Calculated properties

* MnRuNiAl intermetallic (space group F-43m, #216), +2.25% strain applied along the [001] axis: PBEsol+DMFT largest paramagnetic-state d-shell local moment at long times 3.405 μB, largest instantaneous d-shell magnetic moment 3.604 μB
* Ta2NbMo3 (space group P4/mmm): PBEsol+DMFT largest paramagnetic-state d-shell local moment at long times 0.088 μB, largest instantaneous d-shell magnetic moment 1.742 μB, quasiparticle mass enhancement 1/Z 1.073
* Ta2CrMnCo2 intermetallic (space group C2/m, #12): PBEsol+DMFT largest paramagnetic-state d-shell local moment at long times 0.508 μB, largest instantaneous d-shell magnetic moment 2.053 μB, quasiparticle mass enhancement 1/Z 1.380
* FeC2N2Se2 (space group C2/m, #12): PBEsol+DMFT (remark: not the ground state) largest paramagnetic-state d-shell local moment at long times 3.770 μB, largest instantaneous d-shell magnetic moment 3.813 μB